Relaxed structures from a DFT study of Se on Si's site next to Te on Si's site in Si (Fd-3m)

They can include metastable forms, forms that only their symmetry keeps from distorting, and reference structures, such as a clean host or a free molecule. Many lattices were held, and may come from another functional. Learned potentials proposed many of the starting structures, and made any amorphous part.

A supercell with the defect (1 Se, 214 Si and 1 Te atoms), relaxed in r2SCAN:
216
Lattice="16.3327 0 0 0 0 16.3327 0 -16.3327 0" pbc="T T T"
Si 0.678 -15.651 0.674
Si 6.13 -15.652 0.672
Si 11.567 -15.654 0.679
Si 3.403 -12.925 0.672
Si 8.849 -12.93 0.678
Si 14.289 -12.929 0.678
Si 0.675 -10.206 0.679
Si 6.125 -10.206 0.679
Si 11.568 -10.208 0.681
Si 3.4 -7.488 0.679
Si 8.846 -7.486 0.681
Si 14.286 -7.487 0.687
Si 0.678 -4.766 0.681
Si 6.126 -4.765 0.678
Si 11.568 -4.768 0.687
Si 3.404 -2.043 0.674
Si 8.848 -2.047 0.679
Si 14.288 -2.044 0.681
Si 4.773 -14.282 2.027
Si 10.213 -14.288 2.038
Si 15.654 -14.288 2.034
Si 2.047 -11.552 2.024
Si 7.489 -11.566 2.038
Si 12.932 -11.568 2.04
Si 4.767 -8.842 2.038
Si 10.21 -8.845 2.041
Si 15.653 -8.847 2.041
Si 2.038 -6.131 2.036
Si 7.487 -6.122 2.04
Si 12.93 -6.124 2.05
Si 4.767 -3.401 2.034
Si 10.208 -3.402 2.041
Si 15.648 -3.407 2.039
Si 2.043 -0.679 2.028
Si 7.503 -0.675 2.024
Si 12.923 -0.683 2.036
Si 8.855 -15.652 3.397
Si 3.409 -15.646 3.379
Si 14.282 -15.648 3.389
Si 0.675 -12.898 3.37
Si 6.127 -12.928 3.4
Si 11.57 -12.929 3.402
Si 3.403 -10.199 3.397
Si 8.849 -10.206 3.402
Si 14.289 -10.206 3.401
Si 0.676 -7.49 3.404
Si 6.126 -7.484 3.402
Si 11.568 -7.487 3.408
Si 3.407 -4.773 3.389
Si 8.849 -4.765 3.401
Si 14.293 -4.761 3.413
Si 0.681 -2.041 3.39
Si 6.157 -2.047 3.37
Si 11.565 -2.046 3.404
Si 2.071 -14.228 4.7
Si 2.037 -3.417 4.737
Si 4.827 -0.651 4.7
Si 15.637 -0.685 4.737
Si 7.5 -14.282 4.754
Si 12.931 -14.291 4.764
Si 4.773 -11.555 4.754
Si 10.213 -11.566 4.76
Si 15.654 -11.561 4.76
Si 2.043 -8.846 4.761
Si 7.489 -8.842 4.76
Si 12.932 -8.848 4.765
Si 4.764 -6.123 4.764
Si 10.207 -6.123 4.765
Si 15.652 -6.124 4.771
Si 7.494 -3.401 4.761
Si 12.931 -3.402 4.771
Si 10.209 -0.679 4.76
Si 0.586 -15.493 5.965
Si 3.562 -2.136 5.966
Si 6.148 -15.646 6.119
Si 11.563 -15.649 6.121
Si 3.409 -12.907 6.119
Si 8.855 -12.925 6.124
Si 14.282 -12.917 6.12
Si 0.679 -10.201 6.123
Si 6.13 -10.2 6.124
Si 11.567 -10.206 6.127
Si 3.406 -7.492 6.121
Si 8.848 -7.488 6.127
Si 14.286 -7.489 6.131
Si 0.697 -4.77 6.124
Si 6.138 -4.773 6.12
Si 11.566 -4.768 6.131
Si 8.853 -2.043 6.123
Si 14.284 -2.025 6.124
Si 15.499 -3.555 7.392
Te 2.087 -0.635 7.44
Si 10.209 -14.288 7.484
Si 15.638 -14.264 7.49
Si 4.827 -14.228 7.456
Si 2.043 -11.556 7.484
Si 7.503 -11.552 7.48
Si 12.923 -11.564 7.489
Si 10.194 -8.86 7.484
Si 4.767 -8.846 7.484
Si 15.65 -8.848 7.487
Si 12.881 -6.173 7.488
Si 2.045 -6.135 7.482
Si 7.491 -6.131 7.489
Si 4.79 -3.417 7.49
Si 10.206 -3.404 7.487
Si 7.499 -0.679 7.484
Si 12.919 -0.677 7.482
Si 8.853 -15.651 8.849
Si 14.284 -15.651 8.829
Si 0.681 -12.917 8.846
Si 3.404 -10.201 8.849
Si 14.288 -10.209 8.849
Si 3.404 -4.771 8.829
Si 8.846 -4.766 8.849
Si 6.138 -2.041 8.846
Si 3.562 -15.493 8.941
Si 6.157 -12.898 8.853
Si 11.564 -12.932 8.851
Si 8.848 -10.207 8.852
Si 0.676 -7.49 8.851
Si 6.124 -7.49 8.851
Si 11.537 -7.518 8.856
Si 14.219 -4.836 8.851
Si 11.565 -2.046 8.851
Se 0.204 -2.517 9.324
Si 2.037 -14.265 10.222
Si 7.494 -14.288 10.206
Si 12.93 -14.299 10.207
Si 4.767 -11.561 10.206
Si 10.208 -11.568 10.207
Si 15.648 -11.567 10.212
Si 12.925 -8.855 10.212
Si 2.04 -8.848 10.21
Si 7.487 -8.847 10.207
Si 4.756 -6.124 10.208
Si 10.2 -6.129 10.212
Si 15.647 -6.13 10.213
Si 7.488 -3.407 10.212
Si 12.924 -3.408 10.213
Si 4.79 -0.685 10.222
Si 10.206 -0.682 10.21
Si 2.138 -3.556 10.362
Si 15.497 -0.586 10.361
Si 0.697 -15.651 11.575
Si 11.566 -15.659 11.573
Si 6.138 -15.648 11.578
Si 3.407 -12.917 11.578
Si 8.849 -12.929 11.57
Si 14.293 -12.941 11.567
Si 0.678 -10.209 11.572
Si 6.126 -10.206 11.57
Si 11.568 -10.214 11.574
Si 3.396 -7.489 11.574
Si 8.84 -7.487 11.574
Si 14.288 -7.493 11.572
Si 0.677 -4.836 11.641
Si 6.114 -4.762 11.567
Si 11.562 -4.767 11.572
Si 3.404 -2.024 11.576
Si 8.846 -2.044 11.572
Si 14.218 -2.046 11.641
Si 4.764 -14.291 12.929
Si 10.207 -14.292 12.928
Si 15.652 -14.299 12.929
Si 2.038 -11.564 12.937
Si 7.487 -11.568 12.928
Si 12.931 -11.577 12.929
Si 15.648 -8.855 12.935
Si 4.763 -8.848 12.928
Si 10.207 -8.848 12.93
Si 7.478 -6.124 12.93
Si 12.931 -6.124 12.929
Si 4.756 -3.402 12.93
Si 10.2 -3.407 12.935
Si 15.647 -3.408 12.935
Si 2.045 -0.677 12.941
Si 7.491 -0.684 12.937
Si 2.039 -6.173 12.978
Si 12.881 -0.683 12.978
Si 8.848 -15.654 14.293
Si 14.286 -15.659 14.294
Si 3.406 -15.649 14.297
Si 0.676 -12.932 14.295
Si 6.126 -12.929 14.29
Si 11.568 -12.936 14.292
Si 3.4 -10.206 14.293
Si 8.846 -10.208 14.291
Si 14.286 -10.214 14.292
Si 0.671 -7.517 14.323
Si 6.119 -7.487 14.292
Si 11.568 -7.487 14.292
Si 3.396 -4.768 14.294
Si 8.84 -4.768 14.292
Si 14.288 -4.767 14.298
Si 11.537 -2.051 14.323
Si 0.676 -2.046 14.295
Si 6.124 -2.046 14.295
Si 7.489 -14.288 15.647
Si 4.767 -11.566 15.647
Si 2.043 -14.288 15.651
Si 12.932 -14.292 15.653
Si 10.21 -11.569 15.65
Si 15.653 -11.568 15.652
Si 2.043 -8.86 15.665
Si 7.486 -8.845 15.65
Si 12.93 -8.848 15.653
Si 4.762 -6.123 15.653
Si 10.207 -6.125 15.653
Si 15.648 -6.129 15.66
Si 2.04 -3.404 15.654
Si 7.487 -3.402 15.653
Si 12.925 -3.406 15.66
Si 4.767 -0.679 15.651
Si 10.194 -0.678 15.666
Si 15.65 -0.682 15.654
